Simulation summary

Bi₂CuAc [No. 129] by r²SCAN+rVV10, from the Fermi surface => direction-averaged plasma frequency 5.03 eV
Bi₂Rh₆Cs₃As₄ [No. 139] by r²SCAN, from the Fermi surface => direction-averaged plasma frequency 3.05 eV
Pt₃Y₇ [No. 186] by r²SCAN, from the Fermi surface => direction-averaged plasma frequency 1.26 eV
Bi₂CoZr₆ [No. 189] by r²SCAN, from the Fermi surface => direction-averaged plasma frequency 3.09 eV
Be₁₂Ru [No. 139] by PBE, from the Fermi surface => direction-averaged plasma frequency 4.28 eV
PdRuLiGe [No. 62] by r²SCAN, from the Fermi surface => direction-averaged plasma frequency 4.59 eV
CuAl8 [I4/mmm] by r²SCAN, from the Fermi surface => direction-averaged plasma frequency 9.66 eV
CuRuLa₂H₂ [No. 160] by r²SCAN, from the Fermi surface => direction-averaged plasma frequency 2.50 eV
LaZnSn [P63/mmc] by r²SCAN+rVV10, from the Fermi surface => direction-averaged plasma frequency 1.64 eV
LaPdBi2 [P4/nmm] by r²SCAN, from the Fermi surface => direction-averaged plasma frequency 3.96 eV
Ga₂Cu₄SrBa [No. 166] by r²SCAN+rVV10, from the Fermi surface => direction-averaged plasma frequency 5.34 eV
NiAs-type BiNi by r²SCAN, from the Fermi surface => direction-averaged plasma frequency 6.39 eV
BeCe₃Li₃B₂ [No. 189] by r²SCAN, from the Fermi surface => direction-averaged plasma frequency 2.00 eV
Tl₂Sr₃Br₂ [No. 139] by r²SCAN+rVV10, from the Fermi surface => direction-averaged plasma frequency 3.90 eV
ZrNi4P2 [P42/mnm] by r²SCAN+rVV10, from the Fermi surface => direction-averaged plasma frequency 3.35 eV
Ba3Ni4P4H2 [I4/mmm] by r²SCAN, from the Fermi surface => direction-averaged plasma frequency 2.80 eV
ZrNi3 [P63/mmc] by r²SCAN, from the Fermi surface => direction-averaged plasma frequency 2.53 eV
YCCl [No. 12] by r²SCAN+rVV10, from the Fermi surface => direction-averaged plasma frequency 3.92 eV
CoYC₂ [No. 38] by r²SCAN, from the Fermi surface => direction-averaged plasma frequency 2.11 eV
NiZrP [No. 194] by r²SCAN, from the Fermi surface => direction-averaged plasma frequency 4.06 eV
NbTaSe [No. 129] by r²SCAN, from the Fermi surface => direction-averaged plasma frequency 3.10 eV
Ga₅ReMoGe [No. 65] by r²SCAN, from the Fermi surface => direction-averaged plasma frequency 2.14 eV
AuScSi [No. 186] by r²SCAN, from the Fermi surface => direction-averaged plasma frequency 1.21 eV
RhScGe [No. 189] by r²SCAN, from the Fermi surface => direction-averaged plasma frequency 4.09 eV
Bi₂SrKO₆ [No. 121] by r²SCAN, from the Fermi surface => direction-averaged plasma frequency 3.60 eV
Li4ZnAl3 [P-4m2] by r²SCAN, from the Fermi surface => direction-averaged plasma frequency 5.52 eV
Bi₅Ni₃S₂ [No. 164] by r²SCAN, from the Fermi surface => direction-averaged plasma frequency 3.85 eV
YLaSiI₂ [No. 12] by r²SCAN+rVV10, from the Fermi surface => direction-averaged plasma frequency 1.86 eV
NbCrSi [P-62m] by r²SCAN, from the Fermi surface => direction-averaged plasma frequency 1.96 eV
Ir₂LiB [No. 225] by PBE, from the Fermi surface => direction-averaged plasma frequency 9.19 eV
Ni₂SrLiN₂ [No. 38] by r²SCAN+rVV10, from the Fermi surface => direction-averaged plasma frequency 5.05 eV
ErCoSi2 [I41/amd] by r²SCAN+rVV10, from the Fermi surface => direction-averaged plasma frequency 4.53 eV